DFT results

4H-carborundum, (Si_C–Oᵢ) defect complex, 4H polytype, charge -1, spin 1/2, on the hexagonal site of C, about Cs symmetry, nucleus: Si with 1 O at 1.82 Å, 3 C at 1.89 to 1.90 Å and 1 Si at 2.24 Å, 2.24 Å from the atom with the most spin; r²SCAN on HSE06 geometries (remark: this charge is never the stable one); spin-up minus spin-down electron count in the atom's Voronoi cell 0.158 electrons
monoclinic HfO2 [P21/c], F on O's site next to Lu on Hf's site, charge +1, spin 1/2, on the O site with 3 Hf at a mean 2.08 Å, about C1 symmetry, nucleus: Hf with 7 O at 2.06 to 2.18 Å, 2.13 Å from the atom with the most spin; r²SCAN on HSE06 geometries; spin-up minus spin-down electron count in the atom's Voronoi cell -0.018 electrons